Calculated properties

Formula	System	Theory	Remark	Mixing energy relative to isostructural ZnSnBr$_{6}$ and ZnSnI$_{6}$ sheets [meV per atom]
SnZnI$_{2}$Br$_{4}$	ultrathin sheet	GGA-PBEsol	doubtful: the cell and its end members may not have kept one structure	4.195